Computed values

- Al2AgO4 (P2_1/m): PBEsol ρ 4.98 g/cm³
- PbV2O7 (Pa-3): r2SCAN+U ρ 3.88 g/cm³
- (0001)-oriented Nb4KSi8N16 surface (P-6m2): r²SCAN ionization energy 1.5 eV
- Zn2Cd2PSe2Br (P1): r2SCAN+rVV10 ρ 5.09 g/cm³, formation energy ΔE_cp relative to the most competing phases 34 meV/atom, cohesive energy (E_coh) 2.68 eV atom⁻¹
- alpha-MnAs (P63/mmc): r²SCAN largest local moment 3.72 μ_B, magnetic polarization J 1.23 T, absolute spin polarisation at the Fermi level 7 %, energy gain of the FM state over the most stable alternative spin configuration 71 meV per magnetic atom [experiment: ordered moment = 3.4 μB (NiAs type, for Mn), saturation magnetisation = 0.842 T (298 K)]
- chalcopyrite copper aluminum ditelluride, H interstitial defect: r2SCAN+rVV10 (remark: in a cell of 8 atoms) volume change on inserting one H atom -2.7 Å^3
- LaBaH2OI (P4/nmm): r2SCAN+rVV10 magnetic moment 0.0 μ_B/atom
- Ni2La4O9 (P4_2/nnm): r2SCAN+U V/N 13 Å³ per atom
- Pd2Ni13Ta5 (Pmmn): r²SCAN magnetic moment 0.0 μ_B/atom
- Fe2SrO4 (I422): r2SCAN+U bulk modulus 65 GPa
- LiBaTeF (P4/nmm): r2SCAN+rVV10 conduction-band effective mass 0.53 m_e
- Co3FeMn2Si2 (Pn-3m): r²SCAN bulk modulus 240 GPa
- Sn8Zn15GeSi8P32 (P-4): r2SCANh V/N 21 Å³ per atom
- Sc3CsO5 (Pmmm): PBEsol bulk modulus 87 GPa
- W3Ni3C (Fd-3m), (111) surface: r²SCAN E_ads(O) from r2SCAN -1.56 eV, E_ads(N) from r2SCAN -1.81 eV, E_ads(N) − E_ads(O) (r2SCAN) -0.25 eV
- NiBi6TlGe4Te18 (P-3m1), non-spin-polarized: r2SCAN+rVV10 ρ 6.42 g/cm³, cohesive energy (E_coh) 2.94 eV atom⁻¹, total DOS at the Fermi energy 0.297 per eV per atom
- Sc11CsTe8Se8 (R-3m): r2SCAN+rVV10 ρ 4.44 g/cm³, formation energy ΔE_cp relative to the most competing phases 71 meV/atom, cohesive energy (E_coh) 4.83 eV atom⁻¹, total DOS at the Fermi energy 0.22 per eV per atom
- (1-10)-oriented WTa6La8SiO32 surface (P1): r²SCAN surface formation energy 1.0 J/m2
- aluminum telluride (Al2Te3) (Cc): a search for surface states (r2SCAN) theoretical energy range of the band gap covered by surface states 0.49 eV, theoretical extension of filled surface states into the gap from the valence band edge 0.00 eV, theoretical energy depth to which empty surface states extend into the bandgap 0.49 eV
- CrSiF6 (P-1): r2SCAN+U+rVV10 V/N 11 Å³ per atom
- Ge3SiO (P3): r²SCAN V/N 20 Å³ per atom
- InPbGe4N7 (P31c): r²SCAN E_f 0.0 eV atom⁻¹
- Re2W4LuSr2Na3O24 (I-4): HSE06 magnetic moment 0.0 μ_B/atom
- Ba8Ti4O17 (P1): r²SCAN shear modulus of elasticity 29 GPa, Young's modulus (Y) 76 GPa